- the reaction Hf(NH3)(Cp)* → Hf(NH2)(Cp)* + H* on Hf/N-terminated HfN(100): optB88-vdW//rev-vdW-DF2 (remark: this method puts whole depositions too far uphill) ΔEr (each adsorbed species calculated separately) -2.05 eV
- reaction Ni(Me-amd)* + H* → Ni* + HMe-amd* on Al-terminated NiAl(100), HMe-amd: N,N'-dimethylacetamidine, Me-amd: N,N'-dimethylacetamidinate: optB88-vdW//rev-vdW-DF2 (remark: this method puts whole depositions too far uphill) ΔEr (each adsorbed species calculated separately) 0.11 eV